[r²SCAN + transition-state theory with a kT/h prefactor] dangling bond of C3≡Si• type near the Al2O3/4H-SiC(0001) interface, 0.8 Å into the 4H-SiC from interface 1, the Si face, (0001), of 4H-SiC against Al2O3, total charge 0, reaction: Si• + H2O → Si-OH + H (remark: one path at one site in one model; an end point may not be fully relaxed; more than one step, with one saddle converged; not checked against measurements): log10 of the zero-point-corrected forward rate per second (at 125 °C) = 9.8, log10 of the zero-point-corrected forward rate per second (at 400 °C) = 11.3
[ωB97M-V//ωB97X-D3(BJ)] the gas-phase dissociation Ru(CO)4(NMe3)⁻ (in loosely held pieces) → Ru(CO)4⁻ + NMe3 (remark: not checked against measurements): dissociation energy at 0 K = 0.20 eV
[r2SCAN meta-GGA] H/Ir(100) (fcc Ir) at 7.6 H atoms/nm² after random deposition and annealing, 2-sample average, 118 Å² lateral cell (remark: not checked against measurements): fraction of reflected electrons that keep their in-plane wavevector = 0.76, fraction of electrons reflected into another band = 0.24
[PBE0-D3(BJ)//ωB97X-D3(BJ)] S⁻ formation from gaseous WSCl2 by electron-induced ion-pair dissociation, leaving WCl2⁺ (remark: not checked against measurements; a ground state's spin is unsure): thermochemical threshold energy at 0 K = 11.46 eV